DFT results

transition-state theory on rev-vdW-DF2//r2SCAN+rVV10 (no better than guessing on published processes) predicts that the initial uptake of MoO2Cl2 after the inhibitor (dimethylamino)trimethylsilane (100 Pa; a full layer wherever it stays) on bare Ru(0001) versus amorphous HfO2 with 6.7 OH per nm² (precursor at 10 Pa) (remark: this method missed its lab check on sticking probabilities; first steps on ideal surfaces, not a film's selectivity; one patch of a glass that a learned potential made; this approach missed its lab check on selectivity; uptake on Ru(0001) is rough) has a base-10 logarithm of the uptake rate on Ru(0001) relative to HfO<sub>2</sub> at 250 °C of 2.7.